DFT results

With r2SCAN, we obtain for the 11 O atoms (those within 4 Å of the defect) at an O vacancy (charge 0; the missing O was bonded to 3 Ga; nearest metals Ga at 1.4 Å, Ga at 1.9 Å, Ga at 2.7 Å, Zn at 3.2 Å and Ga at 3.5 Å) in amorphous GaZnO_x (Ga/Zn = 2/1) (remark: not checked against measurements; a learned potential made the glass) a mean initial-state O 1s core-level shift (CLS) in binding energy vs. the same atoms without the defect of -0.34 eV. Calculations on gaseous Mn(CF3)(CO)4 (name: tetracarbonyl(trifluoromethyl)manganese) with ωB97M-V//ωB97X-D3(BJ) yield a Mn 3d character of the excess-electron orbital in the relaxed anion of 47 %, a C 2p character of the excess-electron orbital in the relaxed anion of 28 %, an O 2p character of the excess-electron orbital in the relaxed anion of 12 %, a C 2s character of the excess-electron orbital in the relaxed anion of 5 %, an excess-electron orbital weight outside the occupied free-atom shells (relaxed anion) of 5 % and a root-mean-square (RMS) radius of the orbital occupied by the extra electron in the geometry-optimized anion of 1.7 angstrom. Calculations on the transition state of the gas-phase protolysis Rh(CH2CHCHCH2)Cp + HI → Rh(CH2CHCHCH2)I + CpH (on the singlet potential energy surface) with ωB97X-D3(BJ) yield a distance between the H and C atoms of the bond being made of 1.26 angstrom and a MBO(H···C) for the bond being formed of 0.58. With HSE06, we obtain for the C-C pair (C_O–C_O) in HZO (HfZrO4) [Pc, monoclinic] (polar orthorhombic phase, Hf and Zr in alternate (001) planes, charge +1, spin 1/2, on the O site with 2 Hf and 2 Zr at a mean 2.19 Å and the O site with 2 Hf and 2 Zr at a mean 2.19 Å, about C1 symmetry, nucleus: Zr with 5 O at 2.04 to 2.25 Å and 2 C at 2.24 to 2.27 Å, 2.24 Å from the atom with the most spin) (remark: not checked against measurements; this charge is never the stable one; the sign means little, as η is near 1) a ⁹¹Zr quadrupole coupling constant C_Q of 32.4 MHz and an asymmetry parameter η of 0.92. Calculations on an adlayer of vtms on Al/Cu-terminated η2-CuAl(001) (axes b < c < a) (1.23 nm² cell, vtms: vinyltrimethylsilane, SiC5H12) with rev-vdW-DF2 yield a Φ(θ = 0.8 nm⁻²) of 4.26 eV, an average QTAIM (Bader) charge per adsorbate at 0.8 nm⁻² of -1.35 e, a Φ(θ = 1.6 nm⁻²) of 4.34 eV, an average QTAIM (Bader) charge per adsorbate at 1.6 nm⁻² of -1.33 e, a Φ(θ = 2.4 nm⁻²) of 4.41 eV and an average QTAIM (Bader) charge per adsorbate at 2.4 nm⁻² of -1.32 e. Calculations on the gas-phase protolysis PtH(CH3)(cod) + H2 → PtH2(cod) + CH4 (cod: 1,5-cyclooctadiene) with ωB97X-D3(BJ) yield a newly formed Pt–H bond distance in product 1 of 1.59 angstrom, a MBO(Pt–H) for the new bond in the first product of 0.91, a q_Hirshfeld(Pt) in product 1 of 0.17 e, a newly formed H–C bond distance in product 2 of 1.10 angstrom and a H–C Mayer bond order in the second product (new bond) of 1.00. Calculations on the cleavage of the Al–N bond by aqueous F⁻ in the AlCl2(H2O)-NHAl(OH)2(H2O) cluster model of AlN (with 3 extra explicit water molecules and 1 M etchant, route where the new group first attaches to the metal) with LC-ωPBE-D3(BJ)/SMD//B3LYP-D4 (remark: this method missed its lab check; the metal has fewer neighbors than in many solids, so may react far more easily than its film; the metal may hold too few waters; ωB97M-V's barriers on metals are below measured ones; forms with a further bridge, which can be much lower, were left out) yield a largest free energy barrier at 25 °C measured from the reactants or any preceding minimum of 59.8 kJ mol⁻¹ and a log10 of the per-bond transition state theory rate in s⁻¹ at 25 °C in 1 M etchant of 2.3. With RPBE, we obtain for a periodically ordered alloy containing 1 B_In per 8 In lattice sites in indium phosphide (InP) [F-43m, cubic] (cell formula In7BP8, SG F-43m, charge 0) a mean lattice parameter ⟨a⟩ (host-cell basis) of 5.847 angstrom. With PBE0-D3(BJ)//ωB97X-D3(BJ), we obtain for the gas-phase protolysis Ni(EtCp)2 + N2H4 → Ni(NH2NH)(EtCp) + EtCpH (EtCpH: 1-ethylcyclopentadiene) (remark: the same calculation in ωB97M-V missed its lab check on transition metals' reaction enthalpies) an enthalpy of reaction at 298 K of 106.1 kJ mol⁻¹. With PBEsol, we obtain for the band of the skeletal bend at N bonded to two C and Hf (mixed with the skeletal bend at Hf bonded to C and three N; symmetric Hf-N stretch of N bonded to two C and Hf; one mode per cell) at the reacting site after the step C-H* + Hf(NMe2)4 → C-Hf(NMe2)3* + HNMe2 on diamond (111) slab with every top-layer C capped by a single H (computational cell 0.9 nm² in area) (remark: not checked against measurements; the product may have lower forms) an I_IR per cell (E ⊥ surface) of 0.4 km/mol. Calculations on lithium and aluminum co-doped ZnO, rocksalt phase, at 4.17% and 4.17% of the cation sites, respectively (zero pressure, one Zn44Li2Al2O48 SQS) with PBEsol (remark: the same calculation in r2SCAN+rVV10 missed its lab check) yield a ΔE vs. wurtzite (B4) of 193.7 meV per formula unit. Calculations on Bi at the N position (Bi_N) in diniobium nitride (Nb2N) [P-31m, trigonal] (energetically preferred site among the inequivalent ones) with RPBE on r2SCAN geometries (remark: not checked against measurements) yield a dissolution energy of Bi with bulk Bi and N2 as reference states of 9.91 eV.